{"compound": "Cs2TiCl6 (cesium titanium chloride)", "space_group": "P-3m1, no. 164", "method": "r2SCAN meta-GGA", "unit-cell edge length a [Å]": 7.195, "unit-cell parameter c [Å]": 5.997, "density [g/cm³]": 3.251, "mean NN distance [Å]": 2.634, "measured": "Cs2TiCl6 (Fm-3m): density 3.28 g/cm³ (298 K)"}
{"compound": "InSnF5 (indium tin fluoride)", "space_group": "Immm, no. 71", "system": "ε_biax = -0.75% in the (001) plane", "method": "r2SCAN meta-GGA", "unit-cell edge length a [Å]": 4.090, "lattice parameter b [Å]": 7.613, "unit-cell parameter c [Å]": 9.106, "density [g/cm³]": 3.848, "mean NN distance [Å]": 2.055, "d_min(F–first shell) [Å]": 1.937}